DFT results

- Ru (ruthenium metal) (space group P6_3/mmc), Cu on Ru's site at the top of the slip by 1/3[-12-10] on (10-10): r²SCAN Bader charge of Cu (on the site nearest the fault plane) 0.08 e, distance from Cu to its nearest atom (on the site nearest the fault plane) 2.552 Å, Bader charge of Cu (far from the fault) 0.06 e, distance from Cu to its nearest atom (far from the fault) 2.647 Å, relaxation volume (far from the fault) -1.2 Å³
- Ir (iridium) (space group Fm-3m), lanthanum diffusion via vacancies, substituting for Ir, as a complex with a vacant Ir site: PBEsol on r2SCAN geometries (remark: the same calculation in r2SCAN missed its lab check on differences between solutes; may not be converged with the cell's size) activation energy of diffusion with equilibrium vacancies 3.40 eV, activation energy of diffusion at a fixed vacancy concentration 1.56 eV
- baddeleyite-type hafnia, F_O-Va_O complex, 3-fold Hf-coordinated O site (mean distance 2.08 Å) and 3-fold Hf-coordinated O site (mean distance 2.08 Å), total magnetic moment 0 μB for q = +3 and 1 μB for q = +2: r²SCAN (remark: the pair isn't bound at some charges) mass-weighted displacement ΔQ between the charge states (+3/+2) 3.66 amu^½ Å, largest displacement of an atom between the charge states (+3/+2) 0.22 Å
- AlN in the flat-layer P6_3/mmc-type hexagonal structure (planarity imposed), 8.33% of cation sites occupied by La, wz (0001) in-plane lattice, ε∥ = -1%, 1 SQS, Al44La4N48: r2SCAN+rVV10 volume per cation site 21.35 Å³, c/a ratio 1.581, mean in-plane stress (positive if tensile) -23.6 GPa
- a-Si3N4 with 4.3 NH2/nm² and 4.3 NH/nm², reaction N-[C3H7Cl2Si]* + HfCl4 → N-HfCl3* + [C3H7Cl2Si]Cl at a full inhibitor layer of trichloro(propyl)silane (bound by Si(nPr)Cl3 + H* → SiC3H7Cl2* + HCl; 2.6 per nm²), cell footprint 1.16 nm², gas pressure set to 10 Pa: transition-state theory on optB88-vdW//r2SCAN+rVV10 (remark: not checked against measurements; a higher saddle may lie on the way; its edge-sharing tetrahedra may be unusually reactive; one patch of a glass that a learned potential made; the slab has a lower form; with estimated vibrations) log10 of the net rate per site in s⁻¹, ignoring competing reactions (150 °C) -29.7, log10 of the net rate per site in s⁻¹, ignoring competing reactions (250 °C) -24.4, log10 of the net rate per site in s⁻¹, ignoring competing reactions (350 °C) -20.8
- otherwise H-covered Si(111), gain peak (mostly the Si-H stretch of SiH bonded to three Si) in the infrared difference spectrum (after less before, reacting groups only, field normal to the surface, 20 cm-1 line width) of the step SiH2Cl2(g) → SiHCl2* + H* (at two neighbouring top atoms (bare Si and bare Si)), 1.2 nm² cell: r2SCAN+rVV10 (remark: not checked against measurements; this method's intensities are noisy on Si and Ge, and weak ones by twofold or more; the product may have lower forms) infrared intensity gained (per cell, as that of one line of the same height) 19 km/mol
- amorphous Al2O3 surface bearing 7.2 OH groups per nm², reaction O-H* + MoCl5 → O-MoCl4* + HCl at a full inhibitor layer of ethanethiol (bound by EtSH + OH* → C2H5S* + H2O; 4.5 per nm²), cell footprint 1.11 nm², gas pressure set to 10 Pa: transition-state theory on r2SCAN+rVV10 (remark: not checked against measurements; an unconfirmed saddle; one patch of a glass that a learned potential made; the slab has a lower form; with estimated vibrations) log10 of the net rate per site in s⁻¹, ignoring competing reactions (250 °C) -11.9, log10 of the net rate per site in s⁻¹, ignoring competing reactions (400 °C) -9.7, log10 of the net rate per site in s⁻¹, ignoring competing reactions (550 °C) -8.4
- CeCo4B4-type LuRh4B4, r2SCAN-relaxed structure: r2SCAN + SOC + Boltzmann transport with a constant relaxation time (remark: the same calculation in r2SCAN missed its lab check on Hall coefficients for a constant mean free path) ordinary weak-field Hall coefficient at 295 K (negative if electron-like) (field along a) -0.764 ×10⁻¹⁰ m³/C, ordinary weak-field Hall coefficient at 295 K (negative if electron-like) (field along c) -2.66 ×10⁻¹⁰ m³/C, ordinary weak-field Hall coefficient at 295 K (negative if electron-like) (averaged over directions) -1.40 ×10⁻¹⁰ m³/C
- scission of C2H6* into C2H5* and H* on Si-terminated MnP-type RhSi(011) (cell axes ordered b < a < c): rev-vdW-DF2 (remark: this method missed its lab check) activation barrier from the adsorbed reactant 1.12 eV, energy of the transition state relative to the gas-phase reactant 0.86 eV
- nitrogen substituting for oxygen in amorphous Ga2O3, at the oxygen site whose three bonds to gallium measured 1.83, 1.93 and 1.95 Å before defect formation: HISS (remark: a learned potential made the glass; not checked against measurements, and a related check on crystals missed; a single hole may be bound too weakly; one site in one model) transition level below conduction band (+1/0) 1.97 eV, transition level below conduction band (0/-1) 2.15 eV, transition level above valence band (+1/0) 2.75 eV, transition level above valence band (0/-1) 2.57 eV
- clean (111) facet of Cu, reaction [C5H9O2]* + HfCl4 → Cl* + [C5H9O2]HfCl3* at a full inhibitor layer of pivalic acid (bound by tBuCOOH → C5H9O2* + ½ H2; 3.4 per nm²), simulation cell cross-section 1.48 nm²: r2SCAN+rVV10 (remark: not checked against measurements; a chelated product may be lower; a product has no bond to the surface, and might desorb) reaction energy (from the separated reactants to the adsorbed products) -0.81 eV
- amorphous SiO2 surface bearing 4.1 OH per square nanometer, etch step (*O)2SiCl2 + HCl(g) → (*O)SiCl3 + *OH (HCl breaking the Si-O back bond; once the site has reacted with 1 HCl), Si center, neighbors before reaction O (1.60 Å), O (1.61 Å), Cl (2.03 Å) and Cl (2.04 Å), scission of the 1.61 Å bond, 1.45 nm² cell: r2SCAN+rVV10 (remark: this method missed its lab check on barriers; one patch of a glass that a learned potential made; one site of one small amorphous model; the surface is metastable, as it has a lower form) activation barrier (from the adsorbed state) 1.39 eV, transition-state energy (relative to the separated reactants) 0.99 eV, reverse barrier 1.12 eV
- amorphous InGaZnO4 of low density (4.75 g/cm³), O atom (bonded to 3 In and 1 Zn; 2.72 Å from the defect) at an O vacancy (charge 0; the missing O was bonded to 1 In, 2 Ga and 1 Zn; nearest metals Ga at 1.6 Å, In at 2.1 Å, Ga at 2.2 Å, Zn at 2.5 Å and Ga at 2.9 Å): HSE06 on r2SCAN geometries (remark: such values missed their lab check; a learned potential made the glass) quadrupole coupling C_Q of ¹⁷O 1.97 MHz
- Ag (elemental silver) (space group Fm-3m), free-standing 1.74 nm thick (110) film, 12-atomic-layer-thick film: RPBE on rescaled r2SCAN geometries density of states at the Fermi level 0.302 states/(eV atom)
- aqueous cleavage of the Si-H bond of Si(SiH3)(CH3)(OH)-H (a cluster model of silicon with carbon) by water, microsolvated by 3 additional waters, in pure water, associative channel: DLPNO-CCSD(T)/CBS//B3LYP-D4 plus ωB97M-V/SMD solvation (remark: this method missed its lab check) Gibbs energy barrier at 25 °C (largest rise from the reactants or any minimum reached first) 133.8 kJ/mol, log10 of the Eyring rate per bond in s⁻¹ (25 °C, in pure water) -10.6
- TiCpCl3 adsorbed on Al-terminated Al3Ti(110): r2SCAN+rVV10//rev-vdW-DF2 (remark: the same calculation in rev-vdW-DF2 missed its lab check on binding energies; may include the slab's own magnetism) harmonic free energy of adsorption at 10 Pa (200 °C) 0.17 eV, harmonic free energy of adsorption at 10 Pa (300 °C) 0.42 eV, harmonic free energy of adsorption at 10 Pa (400 °C) 0.67 eV